{"formula": "GdPd7Be", "sg": "F-43m", "xc": "r2SCAN", "density [g/cm³]": 10.85, "energy above the lowest-energy combination of other phases [meV atom⁻¹]": 62, "E_coh [eV atom⁻¹]": 4.55, "electronic DOS g(E_F) [per eV per atom]": 0.29}